Calculated properties

According to HSE06-D3(BJ)//r2SCAN+rVV10, the reaction Ga (adatom) + Si (top layer) → Ga (top layer) + Si (adatom) (an adatom's exchange into the top layer) on clean silicon (001) 2×1 surface under an equibiaxial in-plane strain of −3.0% (2.22 nm² supercell) (remark: not checked against measurements; a bare dimer is flat rather than buckled in some state) has an energy of reaction of 0.74 eV.
At the r2SCAN level, a Ga atom (bonded to 4 O; 3.83 Å from the defect) at interstitial H (charge +1; as a hydroxyl; nearest metals In at 2.4 Å, In at 2.5 Å, Ga at 2.6 Å, In at 2.8 Å and In at 3.0 Å) in amorphous In-Ga-Zn oxide (In:Ga:Zn = 2:1:1) (remark: not checked against measurements; a learned potential made the glass; without the cell's charged background, about 0.2 eV higher per unit of positive charge; with the core hole its sign may differ) shows an initial-state ΔBE(Ga 1s) vs. the Ga mean in the defect-free film of 0.30 eV and an initial-state ΔBE(Ga 1s) vs. the same atom without the defect of 0.06 eV.
At the r2SCAN+rVV10 level, Ti_3 on bare Si(100)-p(2×2) with tilted (buckled) dimers (lowest-energy flat-lying configuration) (remark: may include a change of the surface itself; an atom lies within the surface; the flat form isn't level) shows a shortest Ti-Ti bond length in the cluster of 2.68 angstrom, a shortest distance to a surface Si atom of 2.58 angstrom, a Q_Bader of the cluster of 3.25 e, a total Hirshfeld spin moment of the cluster of 0.8 μ_B and a cluster adhesion energy referenced to the unrelaxed gas-phase cluster in its supported shape (positive means bound) of 11.41 eV.
According to HSE06-D3(BJ)//r2SCAN+rVV10, the reaction GaMe3 → GaMe2* + Me* (dissociative adsorption) on bare β-Si3N4(0001) (cell area 1.50 nm²) (remark: not checked against measurements) has a reaction energy ΔE (separated reactants → product) of -4.22 eV.